Computed values

HSE12s gives a (10-10)-oriented surface of Y<sub>3</sub>NiAl<sub>3</sub>Ge<sub>2</sub> (P-62m) (17.9 Å thick layer) an electron work function of 3.01 eV. r2SCAN+rVV10 gives a (110)-oriented surface of Fe<sub>5</sub>CoNi<sub>4</sub> (P4/mmm) (7.0 Å thick layer) an electron work function of 4.62 eV. TASK predicts that a (10-10)-oriented surface of Sc<sub>6</sub>MnAs<sub>2</sub> (P-62m) (18.7 Å thick layer) has an electron work function of 2.48 eV. DFT (r2SCAN) predicts that a (010)-oriented surface of Hf<sub>6</sub>C<sub>5</sub>O (C2/m) (4.9 Å thick layer) has an electron work function of 3.86 eV. DFT (r2SCAN) gives the (101) surface of Sc4TiIn5 (P4/mmm) (9.3 Å film) (remark: doubtful) an electron work function of 3.71 eV. DFT (r2SCAN) gives the (11-20) surface of Sr6Rh2Ag (P-31m) (7.4 Å film) an electron work function of 2.53 eV. GAM gives a (101)-oriented surface of Hf<sub>3</sub>Mn<sub>2</sub>Ir (P4/mmm) (12.0 Å thick layer) an electron work function of 3.40 eV. rMS-RPBEl predicts that the (010) surface of NpPt (Cmcm) (10.3 Å film) has an electron work function of 2.78 eV. DFT (LDA) predicts that the (0001) surface of CrCo3 (P63/mmc) (7.8 Å film) (remark: doubtful) has an electron work function of 5.43 eV. DFT (LDA) gives the (10-10) surface of Mg2Si (P-62m) (6.1 Å film) an electron work function of 4.06 eV. DFT-PBEsol gives the (10-11) surface of CaMg3 (P63/mmc) (11.8 Å film) an electron work function of 3.49 eV. DFT-PBEsol predicts that a (11-20)-oriented surface of Pb<sub>2</sub>SnS<sub>2</sub>Te (P-3m1) (6.4 Å thick layer) has an electron work function of 4.06 eV. DFT (r2SCAN) gives a (001)-oriented surface of Ba<sub>2</sub>NbO<sub>4</sub> (I4/mmm) (19.8 Å thick layer) an electron work function of 2.30 eV. rev-vdW-DF2 gives a (100)-oriented surface of Zr<sub>2</sub>Rh<sub>2</sub>Au (P4/mbm) (3.7 Å thick layer) an electron work function of 4.28 eV. DFT (LDA) predicts that a (010)-oriented surface of InAu<sub>2</sub>SnBi (C2/m) (8.9 Å thick layer) has an electron work function of 4.44 eV. DFT (r2SCAN) gives a (100)-oriented surface of YRhNiB<sub>2</sub>C (I-4m2) (7.2 Å thick layer) an electron work function of 4.17 eV.